Calculated properties

At the DFT-r2SCAN level, Li₇NbO₆ (space group No. 146) shows an enthalpy of formation of -2.4 eV atom⁻¹.
At the HISS level, SrRh₂SiGe (space group No. 8) shows a calculated band-gap energy of 0.0 eV.